Computed values

* amorphous-phase InGaZnO4, O atom (bonded to 1 In and 3 Zn; 2.68 Å from the defect) at an O vacancy (charge +2; the missing O was bonded to 1 In and 3 Zn; nearest metals Zn at 2.0 Å, In at 2.2 Å, Zn at 2.4 Å, Zn at 2.7 Å and Zn at 3.3 Å): LAK on r2SCAN geometries (remark: such values missed their lab check; a learned potential made the glass; includes a lasting rearrangement of the glass) NQCC C_Q for ¹⁷O 2.84 MHz